DFT results

crystal  space group  case  theory  result
Cu2Si2Th  I4/mmm, no. 139  (103) face  RPBE  adsorption energy of intact N2 (RPBE) -0.17 eV
100 nm of Ga-doped Ge (4×10²⁰ cm⁻³) on Sb-doped Ge (1×10¹⁶ cm⁻³) annealed at 780 °C for 0.069 s  -  -  r2SCAN solubilities by mass action, with pair-diffusion equations  active dopant concentration at zero depth 39.8 10¹⁹ cm⁻³
CH3|Ge2|Br at +1.2% strain with 6×10¹² holes per cm²  -  -  Quantum ESPRESSO (PBE, charged gate)  electric-field-induced change in E_g -20 meV
Bi3LiO6  R3, no. 146  (01-12) face  r2SCAN+rVV10  surface formation energy 0.66 J/m²